{"formula": "HfZr2Ti2N5", "sg": "C2/m", "xc": "PET-OMat-S (machine-learned potential)", "shear modulus (VRH average) [GPa]": 139.7, "E_Hill [GPa]": 350.7, "ν_VRH": 0.255}
{"formula": "FeSi-type RuSi", "sg": "P213, No. 198", "case": "Fe_Ru center, 6.25% Fe substitution", "xc": "PBE", "lattice parameter a [Å]": 4.720, "average distance from the dopant site to its 13 nearest neighbors [Å]": 2.667, "relative change in mean atomic volume [%]": -0.976}
{"formula": "3R-MoSe2", "sg": "R3m", "case": "sheet, 1 layer", "xc": "WC", "IP [eV]": 5.32}
{"formula": "Mo6SnS8", "sg": "R-3", "case": "Br substituting for S (3-fold site), 1 in 16", "xc": "PBE", "substitution energy E_sub [eV]": 0.36}